Calculated properties

HSE06 run on W2Se3Te, freestanding sheet finished: calculated band gap = 1.85 eV
PET-OMat-S (machine-learned potential) run on ScPtSb in F-43m, constrained to the ScNiSb lattice finished: shear modulus (Hill average) = 71.15 GPa, Young's modulus (Hill average) = 191.8 GPa, elastic constant C11 = 288.0 GPa, elastic constant C12 = 171.1 GPa, elastic constant C44 = 81.13 GPa, Poisson's ratio (Hill average) = 0.348
MACE-MPA-0 (machine-learned potential) run on Cd2InO in Cmcm finished: volume = 20.0 Å³/atom
PBE run on Fe3CoB4 in Pm, -1% [001] uniaxial strain finished: density of states within about 0.2 eV of the Fermi level = 0.711 states/eV per atom, spin polarisation near the Fermi level = -72.53 %, largest spin moment on one atom = 1.264 μB, energy relative to the unstrained cell = 0.613 meV/atom, uniaxial stress, positive in tension = -2.300 GPa
PET-MAD-S 1.6 (machine-learned potential) run on ZnSiPSb in R3m (remark: without LO-TO splitting) finished: top optical phonon = 330 cm-1
PBEsol run on In2Ga3Sb5 in I-4m2, +0.8% isotropic strain within the (001) plane finished: calculated band gap = 0.00 eV; vs lab value: unstrained Ga0.6In0.4Sb (alloy, F-43m): band gap 0.4 eV (polycrystal, 300 K, electrical and optical)
r²SCAN run on Mg2TiSiO6 in R3 finished: mean electron mass = 2.32 m_e
PBE run on TaVO5 in I4mm, constrained to the TaNbO5 lattice (remark: doubtful: the gap is so narrow that the bands may be crossed or inverted) finished: calculated band gap = 0.12 eV
r2SCAN+rVV10 run on MoAs in I41md, +1% biaxial strain in the (001) plane finished: calculated band gap = 0.00 eV
r²SCAN run on SnGa7 in R3 finished: volume = 19.6 Å³/atom
r²SCAN run on NaCa in P4/mmm, constrained to the SrCa lattice (remark: doubtful) finished: mean Fermi velocity = 6.093 10⁵ m/s
PBEsol run on CrWN2 in P-3m1, +2% uniaxial strain along [0001] (remark: doubtful) finished: mean transverse strain = -0.496 %
AM05 run on CeNi2Ge2 in I4/mmm (remark: doubtful) finished: density of states within about 0.2 eV of the Fermi level = 1.382 states/eV per atom
optB88-vdW run on RuIr in P-6m2 finished: calculated band gap = 0.00 eV
PET-OMat-S (machine-learned potential) run on V6PN2 in P-31c finished: volume = 11.8 Å³/atom
LDA run on TiMg in P4/mmm (remark: doubtful) finished: energy relative to the CuPt type structure = 43.43 meV/atom
r²SCAN run on BaPbCuO3 in Imm2, pressure: 2.5 GPa finished: density of states within about 0.2 eV of the Fermi level = 0.116 states/eV per atom
TPSS run on IrHf2TaO8 in Cmm2 finished: calculated smallest direct gap = 1.047 eV
LAK run on ScAl3N4 in P-43m finished: calculated smallest direct gap = 4.446 eV
PBE run on HfZr3O8 in Amm2, -1.5% [001] uniaxial strain finished: lattice constant a = 3.620 Å, lattice constant b = 7.237 Å, lattice constant c = 10.38 Å, density = 7.085 g/cm³, mean distance to the nearest neighbour = 2.080 Å, shortest distance from Hf to its first shell of neighbours = 2.071 Å
LAK run on Ca2HfRuO6 in C2/m finished: net moment = 0.20 μB/atom
SevenNet-0 (machine-learned potential) run on FeHI in P63/mmc (remark: not the ground state; doubtful: it relaxed to a cell whose proportions differ from the given one's by over 8%) finished: elastic constant C44 = 16.60 GPa
GW (G₀W₀@PBE) run on ZnSiCS in P3m1, on the lattice of CdSiCS finished: calculated smallest direct gap = 1.494 eV
PBE run on InAlO3, freestanding sheet, constrained to the GaAlO3 lattice finished: lowest optical phonon at the zone centre (negative if imaginary) = -28.70 cm⁻¹